Computed values

Ba2BiInS5 [Cmc21]; DD-r2SCANH+SOC; calculated band gap 2.48 eV [lab value: optical gap 1.55 eV (powder, 298 K, diffuse reflectance)]
AlB3N4 [P-43m], at 8 GPa; PBEsol; calculated band gap 3.43 eV
tetragonal Co-Pt-Ni compound CoPt$_3$Ni$_4$ [P4/mmm, tetragonal]; HSE06 (remark: doubtful: it relaxed to a cell whose proportions differ from the given one's by over 8%); calculated band gap 0.00 eV
rhombohedral lanthanum zirconium nitride (LaZrN$_2$) [R$\bar{3}$m, rhombohedral]; HSE06; calculated band gap 0.00 eV
LiGaSe2 [P-4m2], on the lattice of LiGaS2; HSE06; calculated band gap 2.88 eV [lab value: unstrained LiGaSe2 (Pna21): band gap 3.65 eV (single crystal, 298 K)]
triclinic SiGeN$_2$O [P1, triclinic]; DD-r2SCANH; calculated band gap 6.44 eV
Ga3P2As [Imm2]; B1WC; calculated band gap 2.23 eV
monoclinic BaC$_2$ (barium carbide) [C2/c, monoclinic], in the SrC$_2$ lattice; sX-LDA; calculated band gap 2.06 eV